| formula | symmetry | method | result |
|---|---|---|---|
| AlVO4 | P-1 | r²SCAN | electron mass (at 33° from the normal to the bc plane) 20 m_e |
| triclinic V3O5F | P-1 | r2SCAN+U | electron mass (at 14° from [111]) 0.79 m_e; electron mass (at 2° from [11−1]) 2.4 m_e; electron mass (at 2° from [1−10]) 11 m_e |
| orthorhombic CsMnPO4 | Pna2_1 | r2SCAN+U | electron mass (along b) 0.47 m_e; electron mass (along c) 0.47 m_e; electron mass (along a) 0.52 m_e |
| rhombohedral Ca4PdO6 | R-3c | r²SCAN | electron mass (in the ab plane) 2.4 m_e; electron mass (along c) 3.2 m_e |
| orthorhombic SnGeTe2 | Pnma | r2SCAN+rVV10 | electron mass (along c) 0.22 m_e; electron mass (along b) 0.36 m_e; electron mass (along a) 1.3 m_e |
| C12H12BiI3N2 | P-1 | r2SCAN+rVV10 | electron mass (at 9° from [110]) 0.95 m_e; electron mass (at 17° from [1−10]) 1.5 m_e; electron mass (at 13° from the normal to the ab plane) 4.9 m_e |
| tetragonal Rb3Cr(O2)4 | I-42m | r²SCAN | electron mass (in the ab plane) 12 m_e; electron mass (along c) 30 m_e |
| tetragonal Rb3Pd2Br7 | I4/mmm | r2SCAN+rVV10 | electron mass (in the ab plane) 0.79 m_e; electron mass (along c) 16 m_e |
| beta-manganese tetraborate | - | r2SCAN+U | electron mass (along c) 23 m_e |
| monoclinic AgPdF4 | C2/c | r²SCAN | electron mass (at 17° from c) 3.1 m_e; electron mass (along b) 3.6 m_e; electron mass (at 17° from the normal to the bc plane) 12 m_e |
| triclinic CsTlGeS3 | P-1 | r2SCAN+rVV10 | electron mass (at 14° from the normal to the ac plane) 0.76 m_e; electron mass (at 16° from a) 1.3 m_e; electron mass (at 11° from the normal to the ab plane) 2.0 m_e |
| LiBaScCl6 | P-31c | r2SCAN+rVV10 | electron mass (in the ab plane) 17 m_e; electron mass (along c) 15 m_e |
| monoclinic TlSbP2S6 | P2_1 | r2SCAN+rVV10 | electron mass (at 5° from a) 1.0 m_e; electron mass (along b) 1.3 m_e; electron mass (at 5° from the normal to the ab plane) 1.9 m_e |
| trigonal Rb3KAu2H6 | P-3m1 | r²SCAN | electron mass (in the ab plane) 1.0 m_e; electron mass (along c) 2.6 m_e |
| triclinic C30H32N2O2S2Si2 | P-1 | r2SCAN+rVV10 | electron mass (along [1−10]) 1.5 m_e; electron mass (at 19° from the normal to the ab plane) 31 m_e |
| tetragonal NaCuRhF6 | P4_2nm | r²SCAN | electron mass (in the ab plane) 17 m_e; electron mass (along c) 8.5 m_e |
| hexagonal aluminum monoselenide | P6_3mc | r2SCAN+rVV10 | electron mass (in the ab plane) 0.48 m_e; electron mass (along c) 0.66 m_e |
| rhombohedral PbPa2O7 | R-3m | r²SCAN | electron mass (in the ab plane) 0.94 m_e |
| orthorhombic Gd2HfO5 | Pnma | r²SCAN | electron mass (along b) 0.56 m_e; electron mass (along c) 0.60 m_e; electron mass (along a) 0.67 m_e |
| monoclinic CrTiVS4 | Cm | r²SCAN | electron mass (at 3° from c) 1.3 m_e; electron mass (along b) 2.2 m_e; electron mass (at 3° from the normal to the bc plane) 13 m_e |
| monoclinic La2Bi2O7 | P2_1 | r²SCAN | electron mass (along a) 1.0 m_e; electron mass (along b) 1.8 m_e; electron mass (normal to the ab plane) 11 m_e |
| trigonal CsRbZn2As2 | P-3m1 | r2SCAN+rVV10 | electron mass (in the ab plane) 0.10 m_e; electron mass (along c) 0.34 m_e |
| Na2MnZr2S6 | C2/m | r²SCAN | electron mass (along b) 0.68 m_e; electron mass (at 18° from the normal to the bc plane) 0.96 m_e; electron mass (at 18° from c) 2.4 m_e |
| trigonal ZnS2O6Cl2 | P-3 | r2SCAN+rVV10 | electron mass (in the ab plane) 1.3 m_e; electron mass (along c) 1.4 m_e |